DFT results

## Y6P5As (C2/m), (010) surface, film 11.9 angstroms in thickness
HSEsol results
vacuum work function: 3.9 eV

## Ta-Ru compound Ta5Ru (P4/mmm), (110) surface, film 6.8 angstroms in thickness
rev-vdW-DF2 results
vacuum work function: 4.9 eV

## barium titanium selenide (Ba2TiSe4), (100)-oriented slab, about 7 Å thick, orientation given in the ordered crystal's axes, with tellurium in place of the outermost selenium
r²SCAN results
vacuum work function: 4.5 eV

## Mg-Ag-Cu compound MgAg2Cu (Fm-3m), (110) surface, film 8.9 angstroms in thickness
PBEsol results
remark: doubtful: the k-mesh, or the interpolation on it, may be too coarse
vacuum work function: 4.2 eV

## Y-Pt-Al compound YPt5Al2 (I4/mmm), (100) surface, film 10.2 angstroms in thickness
HSE06 results
vacuum work function: 4.5 eV

## CaBe2Ge2-type CeNi2As2, (100) surface, film 8.3 angstroms in thickness
HSE06 results
vacuum work function: 4.1 eV

## Ir-Co compound Ir3Co4 (R-3m), (11-20) surface, film 6.6 angstroms in thickness
LDA results
vacuum work function: 4.5 eV

## Pd-Cu compound PdCu3, (100)-oriented slab, approx. thickness 7 Å, Cd instead of the outermost Cu
LDA results
vacuum work function: 4.4 eV

## MgNiN (P4/mmm), (110) surface, 11.0 Å film
r²SCAN results
remark: doubtful
vacuum work function: 4.1 eV

## Ru2CuO6 (P42/mnm), (100) surface, 6.7 Å film
BEEF-vdW results
vacuum work function: 6.5 eV

## Mo-Ir-Al compound MoIr2Al (P4/mmm), (110) surface, film 4.0 angstroms in thickness
MS-PBEl results
vacuum work function: 4.8 eV

## MoCu4 (I4/mmm), (110) surface, 7.2 Å film
HSE06 results
vacuum work function: 4.2 eV

## YSc2Ir3 (P4/mmm), (110) surface, 6.8 Å film
LDA results
vacuum work function: 4.4 eV

## Zr-Au-Al compound ZrAuAl2 (Cmcm), (001) surface, film 13.4 angstroms in thickness
PBEsol results
vacuum work function: 4.2 eV

## Nb-W-Mo compound NbWMo, (110)-oriented slab, approximately 8 Å in thickness, {10-10}-oriented in the parent hexagonal frame, tantalum in place of the outermost tungsten
LDA results
vacuum work function: 4.0 eV

## Pd-Au-In compound Pd2Au4In3 (C2/c), (001) surface, film 10.2 angstroms in thickness
r²SCAN results
vacuum work function: 4.6 eV

## La-Pd-Ag compound LaPd5Ag2 (I4/mmm), (100) surface, film 4.2 angstroms in thickness
HSE06 results
vacuum work function: 3.9 eV

## Fe-Co-Ni compound FeCo4Ni8 (C2/m), (110) surface, film 9.5 angstroms in thickness
HISS results
remark: doubtful: the run may have ended in a false, metastable or unconverged electronic or spin state
vacuum work function: 4.1 eV

## Mg-Y-Au compound MgYAu2 (P4/mmm), (110) surface, film 4.8 angstroms in thickness
HSE06 results
vacuum work function: 3.4 eV

## lanthanum indium selenide (La5InSe4) (I4/m), (110) surface, film 13.7 angstroms in thickness
r2SCAN+SOC results
vacuum work function: 2.3 eV

## Ca-Pd-In compound Ca4PdIn (C2/c), (001) surface, film 11.2 angstroms in thickness
r2SCAN+rVV10 results
vacuum work function: 3.0 eV

## lanthanum manganese germanide (LaMn3Ge2) (P63/mmc), (10-10) surface, film 10.5 angstroms in thickness
r²SCAN results
remark: doubtful: the cell isn't fully relaxed
vacuum work function: 4.2 eV

## Mg4Pt2GaSi (P-6m2), (11-20) surface, 6.5 Å film
r²SCAN results
vacuum work function: 4.1 eV

## Nb-W-Mo compound NbW2Mo (F-43m), (110) surface, film 9.0 angstroms in thickness
PBEsol results
vacuum work function: 4.7 eV